Computed values

* In4P3As (space group P3m1): SOGGA calculated minimum direct energy gap 0.260 eV